First-principles data

[SevenNet-0 (machine-learned potential)] ordered TiSe₁.₅S₀.₅, two-dimensional (2D) nanosheet (remark: doubtful: the cell and its end members may not have kept one structure): mixing enthalpy ΔH_mix with respect to TiS₂ and TiSe₂ in the same 2D structure = -5.900 meV/atom